Computed values

Crystal  Space group  Case  Functional  Remark  Result
YGa2Al3N6  P3m1  +2% biaxial strain in the (11-20) plane  DFT (PBE)  -  hole effective mass (harmonic mean over directions) 0.532 m₀; ΔE vs. the undeformed cell 9.848 meV per atom; average in-plane normal stress (+ tensile, − compressive) 6.510 GPa
Sr2ZrSnO6  Amm2  -  DFT (PBEsol)  doubtful  hole effective mass (harmonic mean over directions) 1.341 m₀
CdSnO3  C2/m  -  DFT-LDA  doubtful  hole effective mass (harmonic mean over directions) 1.521 m₀
HfZrO4  Pc  +2.25% biaxial strain in the (010) plane  GLLB-SC  -  hole effective mass (harmonic mean over directions) 1.507 m₀
tungsten triselenide  P4/ncc  -1.5% biaxial (001) strain at constant perpendicular cell length  GFN1-xTB (tight binding)  doubtful: it relaxed to a cell whose proportions differ from the given one's by over 8%  hole effective mass (harmonic mean over directions) 1.082 m₀; ΔE vs. the undeformed cell 7.178 meV per atom; average in-plane normal stress (+ tensile, − compressive) -3.024 GPa
ordered Cd0.2Zn0.8Se  R3m  -  DFT (PBEsol)  -  hole effective mass (harmonic mean over directions) 0.273 m₀
InAlN2  Cm  +3% uniaxial strain along [100]  DFT-LDA  doubtful  hole effective mass (harmonic mean over directions) 0.487 m₀
Pb3HfTi2O9  P4mm  -  LAK  -  hole effective mass (harmonic mean over directions) 0.584 m₀